Simulation summary

crystal, space group, method, result
Cu3AgCd2Ge2Se4Te4, "P1, No. 1", hybrid DFT (HSE06), mass density 5.786 g/cm^3; mean nearest-neighbour distance 2.508 Å; cell parameter a 7.227 Å; unit-cell parameter b 7.299 Å; lattice constant c 8.551 Å; average distance from Ag to its 4 nearest neighbors 2.686 Å
lanthanum molybdenum nitride LaMoN3, "P21/m, No. 11", hybrid DFT (HSE06), mass density 5.507 g/cm^3; mean nearest-neighbour distance 1.969 Å; cell parameter a 5.784 Å; unit-cell parameter b 3.876 Å; lattice constant c 7.873 Å; conventional-cell β 108.9 deg
Sb4SiSe7S, "R3m, No. 160", hybrid DFT (HSE06), mass density 4.922 g/cm^3; mean nearest-neighbour distance 2.520 Å; cell parameter a 8.052 Å; lattice constant c 19.83 Å; mean Se NN distance 2.527 Å; mean S NN distance 2.109 Å
MnFePtAl3, I4/mmm, DFT (PBEsol), mass density 8.509 g/cm^3; mean nearest-neighbour distance 2.511 Å; cell parameter a 4.182 Å; lattice constant c 17.26 Å; average distance from Fe to its 14 nearest neighbors 2.674 Å; average distance from Mn to its 14 nearest neighbors 2.675 Å